First-principles data

When the MgGa<sub>2</sub>Se<sub>4</sub> (0001) surface (R-3m) is calculated with HSE06, with the vacuum from r²SCAN+rVV10, the HSE06 ionization potential of the most stable surface is 5.57 eV and the HSE06 electron affinity is 4.20 eV.
We ran HSE06, with the vacuum from r²SCAN on the (010) surface of TlAlS2 (C2/m) and found that its HSE06 ionization potential of the most stable surface is 5.31 eV and its HSE06 electron affinity is 2.37 eV.